First-principles data

formula & symmetry & case & theory & calculated band gap [eV] \\
\hline
ordered Ba0.5Ca0.5HfO3 & Pmm2 & at a pressure of 4 GPa & PBE & 3.77 \\